Ag₄CaSb₂ [R-3m, #166]; optB88-vdW; frequency of the lowest Γ-point optical mode (negative values denote imaginary frequencies): 44.40 cm⁻¹
ZrSeS [Cm, #8]; rVV10; formation energy: -1.50 eV/atom